Simulation summary

[r2SCAN+rVV10] otherwise adsorbate-free Si(001) 2×1 surface with one Ge atom in the subsurface directly under the adsorption site, reaction SiH2Cl* → SiH2* + Cl* (decomposition of an adsorbed fragment; the group's Cl moves to a surface Si atom that is three or more bonds from its site, and its Si atom bonds to a surface Si atom that is two bonds from its site) at the two atoms of one dimer (Si-SiH2Cl and Si-Cl), 2.36 nm² cell: d(Cl–Si) at the TS (bond formed) = 2.31 angstrom, TS distance between the two Si atoms that become bonded = 3.09 angstrom, TS bond length of the Si–Cl bond that is cleaved = 2.48 angstrom, lower bound on ν‡ (imaginary mode, absolute value) = 171 1/cm